Computed values

hybrid DFT (HSE06) gives cubic BaZrO3 (space group Pm-3m) a magnetic moment per atom of 0.00 μ_B/atom.

DFT (r2SCAN) predicts that Mn3Sn2S2 (space group R-3m) (remark: the magnetic order is undecided) has a magnetic moment per atom of 1.45 μ_B/atom.

r2SCAN+U+rVV10 gives AlTiCl6 (space group P-31m) a magnetic moment per atom of 0.00 μ_B/atom.

DFT (PBEsol) predicts that La5Ge3N (space group P4/ncc) has a magnetic moment per atom of 0.00 μ_B/atom.

hybrid DFT (HSE06) gives BeCdGe2P4 (space group I-4) a magnetic moment per atom of 0.00 μ_B/atom.

r2SCAN+U gives CuRhO2 (space group P63/mmc) a magnetic moment per atom of 0.00 μ_B/atom.

r2SCANh predicts that cubic SrHfO3 has a magnetic moment per atom of 0.00 μ_B/atom.

r2SCAN+rVV10 predicts that IrPt2 (space group P4/nmm) has a magnetic moment per atom of 0.00 μ_B/atom.

DFT (r2SCAN) gives CuMgVO4(OH) (space group P212121) a magnetic moment per atom of 0.00 μ_B/atom.

r2SCAN+rVV10 predicts that CuCdMnPtO6 (space group Pmmm) (remark: the magnetic order is undecided) has a magnetic moment per atom of 0.20 μ_B/atom.

DFT (r2SCAN) gives SmY2Ta3O12 (space group C2/c) (remark: 4f moments left out) a magnetic moment per atom of 0.00 μ_B/atom.

hybrid DFT (HSE06) predicts that Tm6SeO12 (space group R-3) (remark: 4f moments left out) has a magnetic moment per atom of 0.00 μ_B/atom.